Computed values

- Sc4PdIn3(110) slab [P4/mmm], 11.6 Å thick layer: DFT-r2SCAN mean distance to the nearest neighbour 2.963 Å, distance between the film's outermost nuclei 9.465 Å, shortest distance between two atoms 2.619 Å
- InGeO3 [P-31m], (10-10) surface, 9.2 Å film: DFT-PBEsol electron affinity 4.5 eV
- TiAlN2 [I-42d]: DFT-PBEsol density of states within about 0.4 eV of the Fermi level 0.526 states/eV per atom
- Ba4GeP [P4/mmm], neutral Ba monovacancy (VBa), 24-atom simulation cell, with respect to the elemental phases: r²SCAN+SOC (remark: doubtful: it includes the strain energy of another functional's geometry) defect formation energy 1.1 eV